First-principles data

Within r²SCAN, Co3Ni2Si10 in C2/m is found to have an electronic density of states near the Fermi level (within about 0.4 eV) of 0.193 states/eV per atom.
O incorporated on the N sublattice (O_N) (site 5 of 8) in SiGe5N8 in Pm (12.5% O doping) was studied in r²SCAN, where its lattice parameter a equals 8.051 Å, its b-axis lattice constant equals 3.094 Å, its c-axis length equals 8.037 Å, its ⟨d_NN⟩ (dopant site, 3-fold coordination) equals 1.889 Å and its change in average atomic volume equals 3.313 %.
CuAuSn(001) surface in I4/mmm (t_film = 6.5 Å) was studied in GGA-PBE, where its electronic density of states near the Fermi level (within about 0.2 eV) equals 0.323 states/eV per atom.
The (001) surface of MoAlB MAB phase in Cmcm (9.3 Å film) was studied in r2SCAN+rVV10 (remark: doubtful: it includes the strain energy of another functional's geometry), where its γ_surf equals 3.2 J m⁻².
Within GGA-PBE, NaTiAsCl(11-20) surface in R3m (t_film = 7.0 Å) is found to have an ionization energy of 3.2 eV.
CaAgAs(11-20) surface in P63/mmc (t_film = 8.8 Å) was studied in GGA-PBEsol, where its calculated E_g^dir equals 0.232 eV.
A sheet of BiSbTe3 in R-3m (1 layer) was studied in PBE+D3(BJ), where its ionization energy equals 5.1 eV.
Hf2CO(10-10) surface in R-3m (t_film = 5.6 Å) was studied in GGA-PBE, where its γ_surf equals 2.4 J m⁻².
InGa4P3As2 in R3m was studied in MACE-MPA-0+D3(BJ) (machine-learned potential) (remark: without LO-TO splitting), where its highest-frequency Γ mode without LO–TO splitting equals 365 cm⁻¹.
Within SCAN, CoAgCu in I4mm is found to have an electronic density of states near the Fermi level (within about 0.2 eV) of 0.680 states/eV per atom, a Fermi-surface average of v_F of 3.747 10⁵ m/s, a spin polarisation of the electronic states near the Fermi level of -61.79 % and a largest single-site spin moment (m_max) of 1.887 μB.
Within PET-OMat-S (machine-learned potential), Y4InN5 in Immm is found to have a heat of formation of -1.4 eV/atom.
Within LDA, BAl2As2Sb(100) surface in Imm2 (t_film = 3.9 Å) is found to have an ionization energy of 5.4 eV.